Computed values

amorphous InGaZnO4 (cooled at 270 K/ps), O atom (bonded to 2 Ga and 2 Zn at 1.84 to 2.04 Å), defect-free, quenched sample 6 / r²SCAN (remark: such values missed their lab check; a learned potential made the glass) / oxygen-17 quadrupolar coupling C_Q: -3.18 MHz / η (EFG): 0.47
Ni at the bcc Mo Σ5 (310)[001] symmetric tilt GB, Mo-site substitution, d = 1.2 Å from the GB plane, GB area per solute 0.78 nm² / r²SCAN (remark: this method missed its lab check) / ΔE_seg (bulk Mo substitutional reference, negative = exothermic segregation): -0.75 eV
reaction in which OH⁻, accompanied by N(CH3)4⁺, splits the Si–N bond of the silicon nitride model fragment Si(NHSiH3)3-NH2 in an aqueous medium, 3 additional explicit water molecules, 1 M preassociated etchant, associative pathway / ωB97M-V/SMD//B3LYP-D4 (remark: this method missed its lab check) / electronic complexation energy (reactant complex minus separated reactants): -44.6 kJ/mol / electronic energy of the first transition state (Si-O bond formation) relative to the separated reactants: -25.5 kJ/mol / electronic energy of adduct IM1 with respect to the separated reactants: -64.1 kJ/mol / electronic energy of the second saddle point (H transfer) relative to the separated-reactant asymptote: -35.9 kJ/mol / electronic energy of the adduct intermediate IM2 with respect to the separated reactants: -76.9 kJ/mol / electronic energy of TS3 (Si-N bond cleavage) relative to the separated reactants: -73.1 kJ/mol
initially bare (100)-oriented MgO after a surface uptake of 17.0 × 10¹⁴ HF/cm², simulation cell with a 1.41 nm² cross-section parallel to the surface / HSE06//r²SCAN+rVV10 (remark: a rebuilt layer, which a real surface needn't reach) / E_VBM − E_vac for the upper half of the slab: -8.69 eV / E_LUMO − E_vac for the upper half of the slab: -2.00 eV
AlN(10-10), with one F on each top Al and one H on each top N, Hf atom (bonded to 4 Cl, and to 2 F of the surface) of intact adsorbed HfCl4, adsorbed at an areal density of 1.08/nm² / PBEsol ΔSCF on r²SCAN+rVV10 geometries (remark: not checked against measurements; less sure for a transition metal in a compound) / Hf 4f7/2 core-level shift with respect to Hf bound to 4 Cl atoms in gaseous HfCl4: -1.23 eV
reaction Al(N(CH3)2)(MeCp)* → Al(MeCp)* + N(CH3)2* on Al/Sc-terminated Al3Sc(111) / rev-vdW-DF2 / Al-N bond length in the transition state (breaking bond): 3.10 Å / imaginary frequency of the transition state (magnitude, rigid slab): 79 cm^-1 / transition-state net Bader charge of the adsorbate: -0.58 e / zero-point energy contribution to the forward activation barrier: -0.04 eV
bare α-Al2O3(0001) slab, ordered monolayer of the sulfonic acid C6H6O3S (R-SO3H → RSO3* + H*, R = phenyl, H* on a surface anion), packing density 5.11 molecules/nm², 2 per supercell / optB88-vdW on rev-vdW-DF2 geometries (remark: this kind of calculation missed its lab check; such changes were mostly too negative; includes a rearrangement of the surface) / ΔWF upon coating (vacuum-level offset, band bending not included): -2.93 eV
α-cristobalite SiO2(101) with 4.9 F per nm², ligand transfer F* + Al(CH3)3 → CH3* + AlF(CH3)2, which hands CH3 to a top Si atom (originally bonded to 3 O and 1 F), 1.63 nm² cell / rev-vdW-DF2//r²SCAN+rVV10 (remark: not checked against measurements) / reactant adsorption energy before reaction (negative means binding): -0.38 eV / reaction energy at infinite separation of both reactants and products: -0.82 eV / energy change from the separated reactants to the products as adsorbed, desorption not included: -1.32 eV / desorption energy of the product molecule: 0.50 eV